| Formula | Symmetry | Method | Electron band mass [m0] |
|---|---|---|---|
| NaLuAs2O7 | C2 | GGA-PBEsol | 0.46 |
| AlVO₄ | F4̄3m, #216 | r²SCAN | 3.40 |